DFT results

We ran r2SCAN meta-GGA on the (010) surface of Ta4NbGe3 in I4/mcm (10.1 Å film) and found that its mean distance to the closest neighbouring atom is 2.627 Å, its height difference between the highest and lowest nuclei in the film is 9.086 Å and its shortest interatomic contact is 2.568 Å.
When Rb2PdO2 in Immm is calculated with MS0, the electron effective mass m* is 1.90 m₀.
When Ga-site Sb in titanium gallium nitride Ti₂GaN in P6₃/mmc, No. 194 (on 1 of 8 sublattice sites) is calculated with MS1 (remark: doubtful: it includes the strain energy of another functional's geometry), the substitution energy is 0.59 eV.
When a (110) slab of sodium lead iridium hydride NaPbIrH₆ in F4̄3m, No. 216 (film thickness 5.2 Å) is calculated with DFT (PBEsol), the surface energy is 0.22 J/m2.
We ran optPBE-vdW on the uranium technetium carbide UTcC₂ in Pnma, No. 62 and found that its calculated band-gap energy is 0.00 eV.
We ran optB88-vdW on a 2D sheet of HgGaTeI in P3m1, No. 156 (2L) and found that its directionally averaged hole effective mass (harmonic mean) is 3.294 m₀.
We ran r2SCAN meta-GGA on LaCo₂AsN(100) surface in Cmcm, No. 63 (film thickness 3.7 Å) and found that its magnetic moment is 0.49 Bohr magnetons per atom.
We ran r2SCAN meta-GGA on a 2D sheet of CoTeBr in C2/m, No. 12 (2L) and found that its conduction band minimum below the vacuum level is 4.42 eV.
When AgAlSiTe3Se in P1 is calculated with HSE06 hybrid DFT, the D_calc is 5.013 g/cc, the mean distance to the closest neighbouring atom is 2.474 Å, the a-axis lattice constant is 6.052 Å, the lattice parameter b is 6.148 Å, the c lattice constant is 6.964 Å and the Te–neighbour distance averaged over the 3 closest atoms is 2.654 Å.
When a (100) slab of Ti₂Ag₃ intermetallic in P4/nmm, No. 129 (film thickness 10.0 Å) is calculated with DFT (PBEsol), the work function Φ is 3.94 eV.
We ran DFT-LDA on the calcium zinc silicide CaZn₄Si₃ in P4/mmm, No. 123 and found that its elastic stiffness coefficient c33 is 124.2 GPa, its elastic stiffness coefficient c44 is 43.15 GPa and its Poisson's ratio νH in the Hill approximation is 0.350.
When a (112̄0) slab of AuCu₂InSn₄ intermetallic in P3̄m1, No. 164 (film thickness 10.8 Å) is calculated with DFT (PBEsol), the DOS within ~0.2 eV of EF is 0.437 states/eV per atom.
We ran DFT (PBEsol) on the (001) surface of CaNiGa4 in Pmma (6.8 Å film) (remark: doubtful) and found that its work function Φ is 3.51 eV.
We ran HSE06 hybrid DFT on the (001) surface of Sr4IrPd in C2/c (12.8 Å film) (remark: doubtful: it includes the strain energy of another functional's geometry) and found that its surface energy is 0.39 J/m2.
We ran r2SCAN meta-GGA on the cadmium mercury zinc telluride CdHg₂Zn₃Te₆ in Cm, No. 8 and found that its a-axis lattice constant is 14.85 Å, its lattice parameter b is 4.469 Å and its c lattice constant is 12.72 Å.
We ran HISS on neutral antisite Bi on the Te sublattice in lanthanum bismuth telluride La₂BiTe in I4₁/amd, No. 141 (32-atom supercell) and found that its DOS within ~0.4 eV of EF is 0.343 states/eV per atom.